First-principles data

Task: estimate the HSE06 hybrid DFT result for L12 Pt₃Pd (lattice parameters set to Pt₃Ag values) (remark: doubtful).
Answer: mean magnitude of the group velocity on the Fermi surface 3.546 10⁵ m/s

Q: What does GGA-PBEsol give for ilmenite-type ZnSnO₃ (R3̄)?
A: The static relative permittivity is 14.9.

Q: What does r2SCAN+D3(BJ)-ATM give for orthorhombic TiNbCu₄ (Immm)?
A: The DOS near E_F (about ±0.4 eV) is 0.441 states/eV per atom.

Task: estimate the r2SCAN+rVV10 result for graphite (C) (P6₃/mmc) ([112̄0], [0001] shear strain component = +1.2%) (remark: doubtful: the differences between the cells may be largely numerical noise or rounding; without LO-TO splitting).
Answer: highest phonon wavenumber at q = 0 (without LO–TO splitting) 1611 cm⁻¹
When unstrained C (graphite, P63/mmc) is measured, the highest zone-centre phonon is 1588 cm⁻¹ (E2u intralayer mode, IR active, infrared reflectance).

Task: estimate the HSE06 hybrid DFT result for cubic Mo₆SiAs (Pm3̄).
Answer: DOS near E_F (about ±0.2 eV) 0.435 states/eV per atom

Task: estimate the MACE-MPA-0 (machine-learned potential) result for tetragonal Ni₅Ag (P4/mmm).
Answer: K_0 170 GPa

Task: estimate the HSE06 hybrid DFT result for IrPt2Pd (P4/mmm).
Answer: formation energy 0.03 eV per atom

Task: estimate the r2SCAN meta-GGA result for ScGe2SbSe5 (P3m1).
Answer: DOS near E_F (about ±0.2 eV) 0.164 states/eV per atom

Q: What does HSE12 give for hexagonal Ti₂Sn (P6₃/mmc) (biaxially strained by -3% in the (0001) plane)?
A: The minimum optical phonon frequency ω_min at the Γ point (imaginary modes negative) is 89.49 cm⁻¹.

Q: What does revTPSS give for tetragonal CaLa (P4/nmm)?
A: The formation energy is 0.03 eV per atom.

Q: What does r2SCAN+SOC give for orthorhombic Pd₄Al₃ (Immm)?
A: The volume per atom is 14.6 Å³/atom.

Task: estimate the GGA-PBEsol result for monoclinic HgZnCdSe₃ (Cc) (-2% [010] uniaxial strain).
Answer: minimum optical phonon frequency ω_min at the Γ point (imaginary modes negative) 26.55 cm⁻¹

Q: What does PBEsol+D3(BJ) give for triclinic KAgCdSeS (P1̄) (remark: doubtful: it relaxed to a cell whose proportions differ from the given one's by over 8%)?
A: The volume per atom is 24.3 Å³/atom.

Q: What does r2SCAN+rVV10 give for monoclinic HgCN₂ (P2₁/c) (biaxially strained by +1.5% in the (010) plane) (remark: without LO-TO splitting)?
A: The highest phonon wavenumber at q = 0 (without LO–TO splitting) is 2107 cm⁻¹.

Q: What does GGA-PBEsol give for monoclinic BaSiS₃ (C2/m)?
A: The direction-averaged n(0) is 2.305.

Task: estimate the r2SCAN meta-GGA result for tetragonal InNi₂Sn (P4/mmm).
Answer: formation energy -0.03 eV per atom